DFT-PBEsol run on inverse spinel MgGa2O4 in Imma, neutral O vacancy (next to 3 Ga and 1 Mg), 28-atom cell finished: avg. 1NN radial relaxation around the defect (+ outward, − inward) = -0.031 Å, maximum host-atom displacement = 0.255 Å
DFT-PBEsol run on θ-TaN(11-20) surface, 5.9 Å film finished: surface energy σ = 3.38 J m⁻²
DFT-PBE run on ordered Cd0.5Zn0.5Te(11-20) surface in P3m1, 4.5 Å film finished: electron affinity (EA) = 3.20 eV
PW91 run on Ga3PAs2 in P3m1, neutral As vacancy (site 2 of 2), 24-atom cell, from the pure elements (remark: doubtful: it includes the strain energy of another functional's geometry) finished: formation energy = 2.86 eV